Simulation summary

Compound & Space group & Method & Remark & Result \\
\hline
orthorhombic Zr$_{4}$PtGa$_{3}$ & No. 44 & the RPA on formation and cohesion (on r²SCAN's orbitals) & from hcp Zr & formation energy from exact exchange plus RPA correlation (EXX+RPA) -0.76 eV per atom \\
orthorhombic BeCN$_{2}$ & No. 36 & the RPA on formation and cohesion (on r²SCAN's orbitals) & - & formation energy from exact exchange plus RPA correlation (EXX+RPA) -0.52 eV per atom; RPA atomization energy per atom 5.48 eV per atom \\
rhombohedral LiAsF$_{6}$ (lithium hexafluoroarsenate(V)) & No. 148 & the RPA on formation and cohesion (on r²SCAN's orbitals) & from grey As & formation energy from exact exchange plus RPA correlation (EXX+RPA) -2.56 eV per atom \\
tetragonal Be$_{2}$SiON$_{2}$ & No. 119 & the RPA on formation and cohesion (on r²SCAN's orbitals) & - & formation energy from exact exchange plus RPA correlation (EXX+RPA) -1.90 eV per atom; RPA atomization energy per atom 5.71 eV per atom \\